First-principles data

## Nb1 Os2 Ta3 in #65
DFT-r2SCAN results
CIE L*: 81
colour parameter a*: 0.00
color parameter b*: 3
C*ab: 3

## Br2 I2 Mn1 Tl2 in #12
r2SCAN+U+rVV10 shifted to the HSE06 gap results
zero-frequency electronic refractive index: 2.22
ion-clamped dielectric constant: 4.94
index of refraction at 589 nm: 2.34
long-wavelength birefringence: 0.064
birefringence at 589 nm: 0.080
constringence: 14

## CaLaAl2Si2 in P-3m1
DFT-r2SCAN results
worst-axis resistivity scaling figure of merit ρ0 × λ: 28.6 ×10⁻¹⁶ Ω m²

## Be1 H12 N6 Na4 in #43
DFT-r2SCAN results
mean atoms-in-molecules (AIM) basin volume for Na: 8.8 Å^3
mean atoms-in-molecules (AIM) basin volume for Be: 1.5 Å^3
mean atoms-in-molecules (AIM) basin volume for N: 18.8 Å^3
mean atoms-in-molecules (AIM) basin volume for H: 5.0 Å^3

## K2 Np2 Se5 in #64
r2SCAN+rVV10 results
μ0M: 0.28 T

## Nb1 Ta1 Ti2 in #123
DFT-r2SCAN results
principal EFG component Vzz at the Ti site: 0.11 ×10²¹ V/m²
Ti quadrupolar asymmetry parameter ηQ: 0.00
magnitude of the Ti quadrupole coupling constant: 0.631 MHz
highest NQR transition frequency for Ti: 0.135 MHz
principal EFG component Vzz at the Ta site: 3.08 ×10²¹ V/m²
Ta quadrupolar asymmetry parameter ηQ: 0.00

## Ga9 Pt4 Y11 in #65
DFT-r2SCAN results
worst-axis resistivity scaling figure of merit ρ0 × λ: 43.1 ×10⁻¹⁶ Ω m²

## Fr2NaScCl6 in Fm-3m
r2SCAN+rVV10 shifted to the HSE06 gap results
direct-transition absorption onset at α = 10 × 10⁴ cm⁻¹: 5.79 eV
α_direct at λ = 589 nm: 0.00 per μm
ideal solar cell efficiency η (thickness L = 0.5 μm, direct absorption): 0.0 %